Calculated properties

* monoclinic BaCuInP2 (C2/m): r2SCAN meta-GGA principal EFG component Vzz at the Ba site -10.5 ×10²¹ V/m², η of the EFG at Ba 0.28, absolute value of eQV_zz/h at the barium nucleus 60.1 MHz, Ba NQR frequency ν_NQR (highest line) 30.4 MHz, principal EFG component Vzz at the Cu site 2.31 ×10²¹ V/m², η of the EFG at Cu 0.02
* trigonal LaMgPt2Ge2 (P-3m1): r2SCAN meta-GGA principal EFG component Vzz at the La site -2.63 ×10²¹ V/m², η of the EFG at La 0.00, absolute value of eQV_zz/h at the lanthanum nucleus 13.1 MHz, La NQR frequency ν_NQR (highest line) 2.81 MHz, principal EFG component Vzz at the Mg site 0.73 ×10²¹ V/m², η of the EFG at Mg 0.00
* tetragonal NbRh5Zn2 (I4/mmm): r2SCAN meta-GGA principal EFG component Vzz at the Nb site -1.59 ×10²¹ V/m², η of the EFG at Nb 0.00, absolute value of eQV_zz/h at the niobium nucleus 12.3 MHz, Nb NQR frequency ν_NQR (highest line) 2.05 MHz, principal EFG component Vzz at the Zn site -0.95 ×10²¹ V/m², η of the EFG at Zn 0.00
* orthorhombic Ca3GeSe4 (Pmm2): r²SCAN+rVV10 principal EFG component Vzz at the Ge site 5.53 ×10²¹ V/m², η of the EFG at Ge 0.26, absolute value of eQV_zz/h at the germanium nucleus 26.2 MHz, Ge NQR frequency ν_NQR (highest line) 4.35 MHz